First-principles data

crystal  space group  theory  lowest optical phonon frequency at Γ (imaginary shown as negative) [cm-1]  mean phonon thermal conductivity κph at a temperature of 300 K [W m⁻¹ K⁻¹]  lattice contribution to the c-axis thermal conductivity at 300 K [W m⁻¹ K⁻¹]  direction-averaged lattice contribution to the thermal conductivity at 300 K with every element isotopically pure [W m⁻¹ K⁻¹]
MgAg₂SnSe₄  No. 82  DFT-PBEsol  22.30  0.816  0.789  0.818